Simulation summary

Formula; Space group; Case; Functional; Result
As1 Ga1 S1 Zn1; R3m; (0001) in-plane biaxial strain of +1.5%; MACE-MPA-0 (machine-learned potential); "elastic strain energy 4.348 meV per atom; average in-plane stress (tensile positive) 2.054 GPa"
Ca1 I1 N1 Sr1; P-3m1; (0001) in-plane biaxial strain of -0.5%; r2SCAN+SOC; "elastic strain energy 0.482 meV per atom; average in-plane stress (tensile positive) -0.627 GPa"
rocksalt hafnium monocarbide; -; +1.5% uniaxial deformation along [110], cell otherwise fixed; PET-OMat-S (machine-learned potential); "elastic strain energy 3.804 meV per atom; applied uniaxial stress (σ > 0 for tension) 6.464 GPa"
Cd3 Mg1 S1 Se3; R3m; (0001) in-plane biaxial strain of -1%; DFT-PBEsol; "elastic strain energy 1.478 meV per atom; average in-plane stress (tensile positive) -0.890 GPa"